With r²SCAN+rVV10, we obtain for the reaction SiCl2(g) → SiCl2* (addition to dangling bonds; one Si atom bonds to the bare site) at a bare Si atom on otherwise H-covered 4H-SiC(11-20) (a neighbouring C bears H, 1.07 nm² cell) a d(Si-Si) of the new bond, product of 2.42 angstrom.
With r²SCAN + T-matrix and Boltzmann transport, we obtain for a H interstitial defect in bixbyite In2O3 (q = +1, without phonon-carrier scattering) (remark: this method missed its lab check on dopants that give free carriers; the defect's scattering is probably a little low) a critical defect concentration for a 10% drop in κL at 300 K of 2.3e+20 cm⁻³.
Calculations on a free pair of neutral lithium and selenium atoms (lowest electronic state found, interaction energy divided by the bare nuclear Coulomb repulsion) with scalar-relativistic r²SCAN (remark: not checked against measurements) yield an interatomic screening function at 1.4 Å separation of 0.00334, an interatomic screening function at 1.5 Å separation of 0.00153, an interatomic screening function at 1.6 Å separation of 9.32e-05, an interatomic screening function at 1.8 Å separation of -0.00206 and an interatomic screening function at 2 Å separation of -0.00360.
Calculations on the etch step (*Si)3SiH + I(g) → (*Si)3Si• + HI(g) (I• taking H) on (111) surface of silicon with every outermost atom terminated by a single hydrogen atom (simulation cell of 1.15 nm²) with RPBE//r²SCAN+rVV10 (remark: not checked against measurements; the product is barely a minimum; without the halogen atom's spin-orbit coupling) yield a reaction energy ΔEr (free reactants to adsorbed products, desorption excluded) of 0.10 eV.
With r²SCAN, we obtain for silicon dangling bond backed by one germanium, one oxygen and one silicon atom near the interface of HfO2/SiO2 on Si0.5Ge0.5(001) strained to the silicon lattice (0.4 Å into the Si0.5Ge0.5 from interface 4, the lower (001) face of Si0.5Ge0.5 against SiO2, total charge +1, reaction: Si-H + H in a bond of the channel → bare Si + H2) (remark: one path at one site in one model; only H's modes are counted; the same calculation in HSE06 missed its lab check) a ΔZPE of the forward barrier for H of -0.083 eV, a zero-point correction to the forward migration or reaction barrier for ²H of -0.059 eV, a zero-point contribution to the barrier of the back reaction with hydrogen of -0.048 eV, a ΔZPE‡_rev (D) of -0.034 eV, a ΔE_ZPE (reaction, H) of -0.035 eV and a ΔE_ZPE (reaction, D) of -0.025 eV.
With r²SCAN+rVV10, we obtain for the reaction Al* + 3 F* → Al vacancy + AlF3(g) at a top Al atom (originally bonded to 5 F) on α-AlF3(01-12) at its fivefold site (1.92 nm² cell) (remark: not checked against measurements) a desorption energy (E_des) of the etch product of 5.70 eV.
With CCSD(T)//ωB97X-D3(BJ), we obtain for gaseous CFI3 (name: fluorotriiodomethane) a vertical IE of 9.23 eV.
With transition-state theory on r²SCAN+rVV10, we obtain for the reaction Hf(MeCp)2Me(OMe) → Hf(MeCp)2(OMe)* + Me* (Hf(MeCp)2Me(OMe) = methoxo(methyl)bis(methylcyclopentadienyl)hafnium) at a full inhibitor layer of ethanol (bound by EtOH → C2H5O* + ½ H2; 5.7 per nm²) on bare Ru(0001) (1.57 nm² cell, gas at 10 Pa) (remark: not checked against measurements; a product has no bond to the surface, and might desorb; an unconfirmed saddle; the inhibitors move aside, over an unknown barrier; the product can fall back, so it assumes a further step that takes 1 s; with estimated vibrations) a lg(r_net / s⁻¹) per site, competing pathways excluded, T = 150 °C of -26.1, a lg(r_net / s⁻¹) per site, competing pathways excluded, T = 250 °C of -22.0 and a lg(r_net / s⁻¹) per site, competing pathways excluded, T = 350 °C of -20.2.